DFT results

Crystal, System, Method, Remark, Adsorption energy (negative if bound) [eV]
trimethyl(pyrrolidino)silane adsorbed on amorphous SiO2 with 4.1 Si-CH3 per nm², "molecular adsorbate, areal density 0.69 nm⁻²", RPBE-D3//r²SCAN+rVV10, "not checked against measurements; one small patch, and a learned potential made the glass", -0.71
RuCpEt(CO)2 adsorbed on amorphous HfO2 with 6.7 OH per nm², "molecular adsorbate, areal density 0.84 nm⁻²", HSE06-D3//r²SCAN+rVV10, "not checked against measurements; one small patch, and a learned potential made the glass", -1.34